amorphous InGaZnO4, O atom (bonded to 1 In and 2 Ga at 1.84 to 2.16 Å), defect-free, quenched sample 6 by r2SCAN with semicore states (remark: such values missed their lab check; a learned potential made the glass) -> C_Q (e²qQ/h) of ¹⁷O 3.90 MHz
trisilylamine adsorbed on amorphous SiO2 with 4.1 Si-CH3 per nm², intact molecule, surface coverage 0.69 nm^-2 by r2SCAN+rVV10 (remark: not checked against measurements; one small patch, and a learned potential made the glass) -> adsorption energy E_ads (negative = exothermic) -0.55 eV